The reaction O-Co(iPr-amd)* + H2O + H2O → O-Co(OH)* + HiPr-amd + H2O (co-reactant's ligand exchange; following O-H* + Co(iPr-amd)2 → O-Co(iPr-amd)* + HiPr-amd; the grafted Co is bonded to one O and one OH of the surface; iPr-amd = N,N'-diisopropylacetamidinato) on α-cristobalite SiO2(101) with 4.9 single silanols per nm² (1.63 nm² cell) was studied in RPBE//r2SCAN+rVV10 (remark: not checked against measurements; the reference surface isn't in its lowest form; the reference surface relaxed to a lower form), where its co-adsorption energy of both molecules before reaction, negative if bound equals -0.52 eV, its reaction energy with both reactants and products at infinite separation equals -0.09 eV, its reaction energy from separated reactants to adsorbed products, before desorption equals -0.63 eV and its overall ΔE for desorbing the two volatile by-products equals 0.54 eV.

Within B3LYP-D4/C-PCM, the aqueous cleavage of the Si-O bond of Si(OH)3-OB(OH)3⁻ (a cluster model of borosilicate glass) by water (helped by NH3) (3 further explicit waters, etchant at 1 mol/L, associative path) (remark: this method missed its lab check) is found to have a Gibbs energy change at 25 °C on going from the structure at the foot of the ωB97M-V barrier to the one at its top of 72.2 kJ/mol.

Fe on Ga's site next to Mg on Ga's site in wurtzite GaN in P63mc (charge 0, spin 2, about Cs symmetry, nucleus: Ga with 4 N at 1.94 to 1.99 Å, 3.18 Å from the atom with the most spin, mean of 2 alike) was studied in PBEsol on HSE06 geometries, where its e²qQ/h for ⁶⁹Ga equals 13.6 MHz and its N↑ − N↓ in the atom's Voronoi cell equals 0.009 electrons.

Within RPBE//rev-vdW-DF2, SiHI2 adsorbed on the I-precovered (5.6 nm⁻²), Si-terminated (112) surface of tetragonal MoSi2 (1.24 nm² cell) (remark: the same calculation in rev-vdW-DF2 missed its lab check on clean surfaces; the surface itself rearranges; the layer rearranges into a higher form than its reference, and a lower one may exist; an adsorbed state may be short-lived; the search may have missed a lower arrangement of the layer) is found to have a ΔΔE_ads vs. clean surface (positive = weaker binding) of 2.14 eV.

Within r2SCAN+rVV10//rev-vdW-DF2, the elementary step Rh(CH2CHCH2)3* → Rh(CH2CHCH2)2(CH2CHCH)* + H* on CO-covered Rh(111) with 7.6 preadsorbed CO per nm² (1.57 nm² cell) (remark: the same calculation in rev-vdW-DF2 missed its lab check on clean surfaces' barriers; an adsorbed state may be short-lived; the slab's lower magnetic state isn't used) is found to have a reaction barrier measured from the adsorbed reactant of 0.50 eV.

Ta–O bond cleavage in TaO(OH)2-OTaO(OH)2 (a cluster model of Ta2O5) by OH⁻ in aqueous solution (no further explicit waters, etchant at 1 mol/L, hydrolysis) was studied in ωB97M-V/C-PCM//B3LYP-D4 (remark: this method missed its lab check; rough, as its top isn't a saddle; the metal has fewer neighbors than in many solids, so may react far more easily than its film; the metal may hold too few waters; with so few waters the barrier may be far off; ωB97M-V's barriers on metals are below measured ones; forms with a further bridge, which can be much lower, were left out), where its activation free energy at 25 °C (largest rise from the reactants or any earlier minimum) equals 91.8 kJ/mol and its log10 of the pseudo-first-order Eyring rate constant per bond in s⁻¹ at 25 °C and 1 mol/L etchant equals -3.3.

Within HSE06 on r2SCAN geometries, an O atom (bonded to 3 Ga; 2.87 Å from the defect) at an O vacancy (charge +2; the missing O was bonded to 3 Ga; nearest metals Ga at 1.9 Å, Ga at 2.2 Å, Ga at 2.9 Å, Ga at 3.0 Å and Ga at 3.2 Å) in Ga2O3 in the amorphous state (remark: such values missed their lab check; a learned potential made the glass; includes a lasting rearrangement of the glass) is found to have a ¹⁷O C_Q of 6.82 MHz.

Within ωB97M-V//ωB97X-D3(BJ), the pre-reaction complex for the gas-phase abstraction reaction TiCl4 + GeH3 → TiCl3 + GeH3Cl (doublet) (remark: not checked against measurements) is found to have a relative enthalpy at 298 K (vs. separated reactants) of -4.0 kJ/mol.

Within transition-state theory on rev-vdW-DF2//r2SCAN+rVV10, the etch step (*Ge)(*Si)GeCl2 + Cl(g) → (*Ge)GeCl3 + *Si• (Cl• breaking the Ge-Si back bond, from the Ge side; once the site has reacted with 1 Cl2) on Si0.5Ge0.5(100)(2×1) with one Cl per dimer atom (at a site where one Ge atom starts bonded to Cl at 2.18, Cl at 2.27, Si at 2.44, Ge at 2.53 Å, 1.22 nm² cell) (remark: r2SCAN+rVV10 missed its lab check on barriers; includes the strain of a crowded layer; one random arrangement of the alloy; semilocal DFT tends to lower or remove radicals' barriers; the path was followed in a higher electronic state; the saddle may be that of another motion) is found to have a base-10 logarithm of the forward rate constant in s⁻¹ at 25 °C, with the adsorbed state as the initial state of 6.4, a base-10 logarithm of the forward rate constant in s⁻¹ at 250 °C, with the adsorbed state as the initial state of 8.9 and a base-10 logarithm of the forward rate constant in s⁻¹ at 600 °C, with the adsorbed state as the initial state of 10.3.

Within harmonic transition-state theory on r2SCAN+rVV10//rev-vdW-DF2, the step AlH3Cl* + ZrCl3* → ZrHCl3* + AlH2Cl* on ZrAl3(110) (D0_23 structure, Al-terminated) (remark: the same calculation in rev-vdW-DF2 missed its lab check on barriers) is found to have a log10 of the site-normalized forward rate constant in s⁻¹ at unit coverages, 200 °C of 12.9, a log10 of the site-normalized forward rate constant in s⁻¹ at unit coverages, 300 °C of 13.0, a log10 of the site-normalized forward rate constant in s⁻¹ at unit coverages, 400 °C of 13.0 and a log10 k_b (s⁻¹ per site, unit coverages) at 300 °C of 5.0.

Within transition-state theory on HSE06-D3(BJ)//r2SCAN+rVV10 with a ωB97M-V cluster correction, the etch step (*Ge)2(*GeH)Ge(OH) + HF(g) → (*Ge)2GeF(OH) + *GeH2 (HF breaking the Ge-Ge dimer bond) on (100) germanium with a 2×1 dimer reconstruction and every dimer atom singly H-terminated (1.28 nm² cell) (remark: r2SCAN+rVV10 missed its lab check on barriers) is found to have a log10 reaction rate (s⁻¹ per free site, from gas, 1 Torr, 25 °C) of -14.5, a log10 reaction rate (s⁻¹ per free site, from gas, 1 Torr, 250 °C) of -7.1, a log10 reaction rate (s⁻¹ per free site, from gas, 1 Torr, 600 °C) of -3.0, a log10 of the forward rate constant (s⁻¹) at 25 °C, starting from the adsorbed reactant of -13.7, a log10 of the forward rate constant (s⁻¹) at 250 °C, starting from the adsorbed reactant of -2.3 and a log10 of the forward rate constant (s⁻¹) at 600 °C, starting from the adsorbed reactant of 3.8.

Within HSE06 ΔSCF on r2SCAN geometries, an O atom (neighbours Ga at 1.87 Å (which has 4 O), Ga at 1.90 Å (5 O), Ga at 1.92 Å (4 O); 2.57 Å from the defect) at interstitial H (charge -1; as H on metal; nearest metals Ga at 1.7 Å, Zn at 1.7 Å, Ga at 3.0 Å, Ga at 3.1 Å and Ga at 3.2 Å) in gallium zinc oxide (amorphous, 5 Ga per 1 Zn) (remark: not checked against measurements; a learned potential made the glass; usually not the lowest form at this charge; includes a lasting rearrangement of the glass; without the cell's charged background, about 0.2 eV higher per unit of positive charge) is found to have a ΔBE(O 1s) relative to the O mean in the defect-free film of -0.06 eV.

Within rev-vdW-DF2, Nb4 cluster adsorbed on monolayer MoSe2 (lowest form found, unreacted with the surface) (remark: the same calculation in r2SCAN+rVV10 missed its lab check; the program warned about an electronic state) is found to have an adatom detachment energy (one atom, final state an isolated adatom) of 2.94 eV and a cluster binding energy per atom with respect to atoms in vacuum (> 0 if bound) of 4.61 eV.

Within DFT (LDA), a parallel bilayer of H-WTe2 on GaS in AbbA BcB stacking (sites lettered from the bottom, anions in capitals, strained to a common lattice) (remark: not checked against measurements) is found to have an interlayer distance between facing atomic planes of 3.271 Å, a potential step (top vacuum minus bottom vacuum) of -18.0 mV, a wavenumber of the rigid-layer shear mode of 13.4 cm^-1 and an interlayer breathing mode frequency in the rigid-layer approximation of 25.0 cm^-1.

Within DFT (r2SCAN), Sn-for-Cu substitution in amorphous Cu50Zr50 (mean over sites) (remark: not checked against measurements; a learned potential made the glass; only 1 site gave a value; sites were chosen for an easy hop of the host's atom) is found to have an attractive interaction energy with a neighbouring Cu vacancy (negative if repulsive) of 0.57 eV.

The band of the Si-H stretch of SiH bonded to three Si (one mode per cell) at the reacting site after the step O-H* + O-HfCl3* → (O)2HfCl2* + HCl (earlier: HfCl4 binds at O-H and loses Cl as HCl) on silicon (100)-(2×1) surface with one OH group and one hydrogen atom per dimer and the groups lined up on one side of the row (1.2 nm² cell) was studied in r2SCAN+rVV10 (remark: the product may have lower forms), where its harmonic frequency ω equals 2154 cm^-1, its anharmonic vibrational frequency in the Morse approximation equals 2075 cm^-1 and its harmonic frequency ω of the deuterated analog (D for H) equals 1549 cm^-1.